DFT results

We ran r2SCAN on GaCuPd2 (I4/mmm) and found that its calculated electronic band gap is 0.00 eV.
When LiBi2O6I (R3) is calculated with HSE06, the calculated electronic band gap is 3.52 eV.
We ran HSE06 on orthorhombic RbClO4 and found that its calculated electronic band gap is 7.74 eV.
We ran PBE on CsFeSi2O6 (Fdd2) and found that its calculated electronic band gap is 1.99 eV.
When TaNaB2O6 (P2_1) is calculated with HSE06, the calculated electronic band gap is 5.39 eV.
We ran r2SCAN on VFeO4-IV and found that its calculated electronic band gap is 1.33 eV. In the lab, VFeO4 (phase I, P-1) shows a band gap of 2.1 eV.
We ran HSEsol on RbBeAuS2 (Cmme) and found that its calculated electronic band gap is 1.93 eV.
When AlMgLiF6 (P4_2nm) is calculated with HSE06, the calculated electronic band gap is 10.00 eV.
When YTlS2 (P6_3/mmc) is calculated with HSE06, the calculated electronic band gap is 1.79 eV.
We ran HSE06 on α-MoCl3 and found that its calculated electronic band gap is 3.20 eV.
We ran HSEsol on AgPN2 (I-42d) and found that its calculated electronic band gap is 3.43 eV.
When Ti2Rb2O5 (C2/m) is calculated with PBE, the calculated electronic band gap is 3.33 eV.
We ran r2SCAN on Zn3Na2KP3 (P6_3/mmc) and found that its calculated electronic band gap is 1.52 eV.
When GaYK2Te4 (P-1) is calculated with r2SCAN, the calculated electronic band gap is 1.50 eV.
We ran HSE06 on Pb3Tl2Se4 (P-3m1) and found that its calculated electronic band gap is 0.55 eV.
When RuNi3Li2O8 (C2/m) is calculated with r2SCAN+U, the calculated electronic band gap is 0.23 eV.